[r²SCAN+rVV10] unsupported ultrathin film of rutile-phase GeO2 (P42/mnm) consisting of 6 cation planes parallel to (101), 2×1 in-plane cell, uptake of 1 H2O per face per 46 Å² (remark: not checked against measurements): in-plane surface stress τ in the direction of the 8.81 Å cell vector (positive in tension) = 1.15 N/m, surface stress in the in-plane direction orthogonal to the 8.81 Å edge of the surface cell (positive values tensile) = 2.37 N/m, abs. shear surface stress (along the 8.81 Å cell axis) = 0.00 N/m